Simulation summary

isolated Ru adatom on Ir(111) under 1.5% biaxial compressive strain | r²SCAN+rVV10 | nearest Ir neighbor distance in the transition-state geometry of the most favorable hop: 2.42 Å | z_TS − z_top(clean) for the lowest-barrier hop: 1.99 Å | q_Bader(TS), lowest-barrier hop: 0.37 e | absolute value of the Hirshfeld-projected spin moment on the adatom, easiest-hop TS: 2.46 Bohr magnetons